Q: What does r2SCAN + T-matrix and Boltzmann transport give for the point defect Zn_C in 4H-SiC in P6₃mc (polytype 4H, h site of the C sublattice, defect charge -1, spin moment 1 μ_B, 1×10²⁰ defects per cm³, excluding scattering by free carriers) (remark: this method missed its lab check on dopants that give free carriers; the defect's scattering is probably a little low; leaves out scattering by the defect's spin or reorientation; rough, as its electronic state depends on the k-points)?
A: The mean phonon-defect scattering rate τ⁻¹ at 2 THz from the force-constant perturbation V_K alone is 2.7 ns⁻¹, the mean phonon-defect scattering rate τ⁻¹ at 3 THz from the force-constant perturbation V_K alone is 21 ns⁻¹, the mean phonon-defect scattering rate τ⁻¹ at 4 THz from the force-constant perturbation V_K alone is 130 ns⁻¹, the mean phonon-defect scattering rate τ⁻¹ at 6 THz from the force-constant perturbation V_K alone is 220 ns⁻¹, the mean phonon-defect scattering rate τ⁻¹ at 8 THz from the force-constant perturbation V_K alone is 240 ns⁻¹ and the mean phonon-defect scattering rate τ⁻¹ at 12 THz from the force-constant perturbation V_K alone is 140 ns⁻¹.